SiOCH, modeled as methylated amorphous SiO2 with 2.8 Si-CH3 and 1.4 OH per nm², reaction WF6 → WF5* + F* (opening one of the surface's Si-O bonds), 1.45 nm² cell | r2SCAN+rVV10 (remark: one patch of a glass that a learned potential made; the slab may have a lower form) | W–O separation at the saddle point for the bond that forms: 1.87 Å | F–Si separation at the saddle point for the bond that forms: 1.61 Å | W–F separation at the saddle point for the bond that breaks: 2.57 Å | O–Si separation at the saddle point for the bond that breaks: 2.50 Å | TS imaginary frequency (lower bound): 43 cm-1
W(110) with 8.0 O per nm² on its terrace, etch step *WO + *O → WO2(g) (the W is an adatom, and takes O from the terrace), 1.13 nm² cell | r2SCAN+rVV10 | tungsten-oxygen distance in the transition-state geometry, for the bond that forms: 2.94 Å | r‡(W-O), shorter of two cleaved bonds: 2.01 Å | r‡(W-O), longer of two cleaved bonds: 2.12 Å | lower limit of the imaginary vibrational frequency at the transition state: 41 cm-1